Ba6PS4 (Cmcm) was studied in r2SCAN+rVV10, where its resistivity–mean free path product along the worst axis equals 322 ×10⁻¹⁶ Ω m² and its current spin polarization equals 9 %.